DFT results

GGA-PBEsol gives CsKMg2As2 (P4mm, No. 99) a bulk modulus K of 22 GPa.